DFT results

compound & symmetry & functional & volume [A^3/atom] \\
\hline
monoclinic RuCoNi & Cm & revTPSS & 11.6 \\